First-principles data

formula & symmetry & functional & transverse speed of sound in a polycrystal [km/s] & elastic Debye temperature [K] \\
\hline
SrAl2S2Se2 & Cccm & PBEsol & 2.541 & 289.1 \\